| Crystal | Symmetry | Theory | Result |
|---|---|---|---|
| YPt₅ | Cm | PBEsol+SOC | near-Fermi-level density of states (DOS, window half-width ≈ 0.4 eV) 0.853 states/eV per atom |
| Cs₂LiMnH₆ | P3̄m1 | GGA-PBEsol | net magnetic moment μ 0.2 μB per atom |
| Cd2STe | Pmc21 | AM05 | theoretical energy band gap 0.8 eV |
| L12 NbCo₃ | Pm3̄m | GGA-PBEsol | volume per atom 12 A^3/atom |